DFT results

Formula	Symmetry	Theory	Remark	Mixing energy relative to SnGe$_4$Se$_3$Te$_2$ and SnGe$_4$S$_3$Te$_2$ in the I4mm structure [meV per atom]
Ge$_8$S$_3$Se$_3$Sn$_2$Te$_4$	Amm2, no. 38	r2SCAN	doubtful: the cell and its end members may not have kept one structure	2.787